First-principles data

Within ωB97X-D3(BJ), the reactant complex of the gas-phase protolysis Al(NH2)F2 + NH3 → Al(NH2)2F + HF (singlet) is found to have a H-F distance (bond that the reaction forms) of 2.68 Å and a H-F Mayer bond order (bond that the reaction forms) of 0.00.